DFT results

Sn4GeTe5 (C2/m), neutral Sn-on-Te antisite (site 3 of 3), 30-atom cell, from the pure elements | optB88-vdW (remark: doubtful) | defect formation enthalpy ΔH_f 1.33 eV
Cd4 S1 Se4 Zn1 (R3m, rhombohedral), neutral interstitial S (Sᵢ), 30-atom supercell, elemental reference states | PBEsol | defect formation enthalpy ΔH_f 1.37 eV
Pd2 Sr1 Zn1 (C2/m, monoclinic), neutral Zn antisite on the Pd site (Zn(Pd)), 36-atom supercell, elemental reference states | r²SCAN | defect formation enthalpy ΔH_f 0.82 eV
Ag1 Cl6 Fr2 Sb1 (Fm-3m, cubic), neutral O interstitial (Oᵢ), 30-atom supercell, elemental reference states | PBEsol | defect formation enthalpy ΔH_f 2.79 eV
Co1 Ga4 Ni3 Y2 (P-4m2, tetragonal), neutral Ni vacancy defect (v(Ni)) (4-fold site), 30-atom supercell, elemental reference states | PBEsol | defect formation enthalpy ΔH_f 1.13 eV
C1 Y5 (R-3m, rhombohedral), neutral Y vacancy defect (v(Y)) (site 3 of 3), in the yttrium-rich limit, using a cell of 24 atoms | r2SCAN+D3(BJ)+SOC (remark: doubtful: it includes the strain energy of another functional's geometry) | defect formation enthalpy ΔH_f 2.26 eV
Pb3 S4 Sn1 (P-1, triclinic), neutral Pb antisite on the Sn site (Pb(Sn)), 32-atom supercell, elemental reference states | HSE06 | defect formation enthalpy ΔH_f -0.46 eV
C2 O1 Ti3 (C2/m, monoclinic), neutral Ti vacancy defect (v(Ti)) (site 1 of 2), 36-atom supercell, elemental reference states | rev-vdW-DF2 (remark: doubtful: it includes the strain energy of another functional's geometry) | defect formation enthalpy ΔH_f 4.82 eV
Ge4 S1 Se7 Sn4 (Pm, monoclinic), neutral Sn vacancy defect (v(Sn)) (site 3 of 3), 32-atom supercell, elemental reference states | rev-vdW-DF2 (remark: doubtful: it includes the strain energy of another functional's geometry) | defect formation enthalpy ΔH_f 1.96 eV
Ba3Rh2BiO9 (P-3m1), neutral Bi interstitial, 30-atom cell, from the pure elements | HSE06 (remark: doubtful: it includes the strain energy of another functional's geometry) | defect formation enthalpy ΔH_f 2.43 eV
Ga1 In6 N8 Sc1 (Pm, monoclinic), neutral interstitial N (Nᵢ), 32-atom supercell, elemental reference states | PBEsol | defect formation enthalpy ΔH_f 1.75 eV
InGa4NAs4 (R3m), neutral N vacancy, 40-atom cell, from the pure elements | r²SCAN | defect formation enthalpy ΔH_f 1.17 eV
Gd4 O9 Sr3 (R3, rhombohedral), neutral Sr vacancy defect (v(Sr)) (site 1 of 3), 32-atom supercell, elemental reference states | MACE-MPA-0 (machine-learned potential) | defect formation enthalpy ΔH_f 6.43 eV
Cl6 Hg3 S2 Zr1 (P2₁/c, monoclinic), neutral Cl antisite on the S site (Cl(S)), 48-atom supercell, elemental reference states | HSE06 (remark: doubtful: it includes the strain energy of another functional's geometry) | defect formation enthalpy ΔH_f 1.19 eV
ZrRuAl (P31m), neutral Zr vacancy, 27-atom cell, from the pure elements | LDA (remark: doubtful: it includes the strain energy of another functional's geometry) | defect formation enthalpy ΔH_f 4.11 eV
Ga1 In2 N3 (R3, rhombohedral), neutral In vacancy defect (v(In)) (site 1 of 2), 24-atom supercell, elemental reference states | SevenNet-0+D3(BJ) (machine-learned potential) | defect formation enthalpy ΔH_f 6.08 eV
Pd1 Rh2 Ti1 (P4/mmm, tetragonal), neutral Ti antisite on the Pd site (Ti(Pd)), 32-atom supercell, elemental reference states | r2SCAN+SOC | defect formation enthalpy ΔH_f -0.85 eV
Ba1 Cu2 Pt3 (P6/mmm, hexagonal), neutral H interstitial (Hᵢ), 36-atom supercell, elemental reference states | HSE06 (remark: doubtful: it includes the strain energy of another functional's geometry) | defect formation enthalpy ΔH_f 0.06 eV
VSbO5 (C2/c), neutral Sb-on-V antisite, 28-atom cell, from the pure elements | r²SCAN | defect formation enthalpy ΔH_f 4.90 eV
Al5 Mn1 (P2₁/m, monoclinic), neutral Al vacancy defect (v(Al)) (site 4 of 4), in the aluminum-rich limit, using a cell of 36 atoms | HSE06 (remark: doubtful: it includes the strain energy of another functional's geometry) | defect formation enthalpy ΔH_f -3.30 eV
F4 K2 Pd1 (P4/mmm, tetragonal), neutral Pd vacancy defect (v(Pd)), 28-atom supercell, elemental reference states | r2SCAN+D3(BJ) (remark: doubtful: it includes the strain energy of another functional's geometry) | defect formation enthalpy ΔH_f 4.28 eV
Cr1 Nb1 (Pm-3m, cubic), neutral Cr antisite on the Nb site (Cr(Nb)), in the chromium-rich limit, using a cell of 32 atoms | PBEsol | defect formation enthalpy ΔH_f 0.51 eV
In2 Mg6 N1 (P4/mmm, tetragonal), neutral Ne interstitial (Neᵢ), 36-atom supercell, elemental reference states | PBEsol | defect formation enthalpy ΔH_f 2.59 eV
Ge2 Ti1 Zr2 (P4/mbm, tetragonal), neutral Ti vacancy defect (v(Ti)), 30-atom supercell, elemental reference states | SevenNet-l3i5 (machine-learned potential) | defect formation enthalpy ΔH_f 1.95 eV
Hg1 Mg1 Se3 Zn1 (P3m1, trigonal), neutral Hg antisite on the Se site (Hg(Se)) (next to 1 Mg and 3 Zn), 24-atom supercell, elemental reference states | PBEsol | defect formation enthalpy ΔH_f 2.94 eV
Co12 Mo1 Nb2 Ta1 (I4mm, tetragonal), neutral Mo antisite on the Nb site (Mo(Nb)) (site 1 of 2), 32-atom supercell, elemental reference states | PET-OMat-S (machine-learned potential) | defect formation enthalpy ΔH_f 0.58 eV
Mo5 Nb1 W4 (P4/mmm, tetragonal), neutral Nb vacancy defect (v(Nb)), 40-atom supercell, elemental reference states | vdW-DF2 (remark: doubtful: it includes the strain energy of another functional's geometry) | defect formation enthalpy ΔH_f 2.79 eV
Ti3 Zn8 Zr1 (P3m1, trigonal), neutral Ti vacancy defect (v(Ti)) (next to 1 Ti, 12 Zn and 3 Zr), 36-atom supercell, elemental reference states | HSE06 (remark: doubtful: it includes the strain energy of another functional's geometry) | defect formation enthalpy ΔH_f 2.47 eV
Nb7 O9 Sr1 (P4/mmm, tetragonal), neutral Nb vacancy defect (v(Nb)) (site 1 of 3), 34-atom supercell, elemental reference states | r²SCAN | defect formation enthalpy ΔH_f 1.54 eV
CaCu2Al (P63/mmc), neutral Cu vacancy, 32-atom cell, from the pure elements | mBEEF (remark: doubtful: it includes the strain energy of another functional's geometry) | defect formation enthalpy ΔH_f 1.07 eV
Cd5 Mg1 Se2 Te4 (P3m1, trigonal), neutral Se vacancy defect (v(Se)) (site 1 of 2), 36-atom supercell, elemental reference states | r²SCAN | defect formation enthalpy ΔH_f 3.28 eV
C6 Hf4 Ta1 V1 (P1, triclinic), neutral vanadium antisite on the Hf site (site 3 of 4), 36-atom supercell, elemental reference states | r2SCAN+SOC (remark: doubtful: it includes the strain energy of another functional's geometry) | defect formation enthalpy ΔH_f 1.90 eV